Computed values

Task: estimate the RPA on r²SCAN's orbitals result for silver interstitial in amorphous AlN (charge +1, mean over cells) (remark: not checked against measurements; a learned potential made the glass; a lower path may be missing; from 1 of 3 cells).
Answer: change from r2SCAN in the barrier to migrate 10 Å from the lowest site -0.01 eV